Simulation summary

1. atomic S on the Si-terminated NiSi2(111) surface, 2.0 S atoms/nm², most stable site: rev-vdW-DF2 largest shift in a host atom's position 0.16 angstrom, host deformation energy 0.29 eV
2. the gas-phase dissociative ionization e⁻ + Hf(SMe)4 → Hf(SMe)3 + SMe⁺ (rearranged) + 2 e⁻: ωB97M-V//ωB97X-D3(BJ) (remark: not checked against measurements) 0 K thermochemical threshold energy 11.86 eV
3. Ga-Zn-O in the amorphous phase (Ga:Zn at. ratio 2:1), Ga atom (bonded to 4 O at 1.81 to 1.88 Å) (the higher in coupling of 2 such), defect-free, quenched sample 5: HSE06 on r2SCAN geometries (remark: such values missed their lab check; a learned potential made the glass; the sign means little, as η is near 1) C_Q (e²qQ/h) of ⁷¹Ga 14.9 MHz
4. rutile GeO2 (P42/mnm), Au on Ge's site, in its lowest form at each charge: HSE06 hybrid DFT (remark: not checked against measurements) ΔV$_{rel}$ (q = -1, E$_{F}$ = E$_{V}$) 11.9 Å3, relaxation volume for q = -1, E$_{F}$ at the CBM 3.5 Å3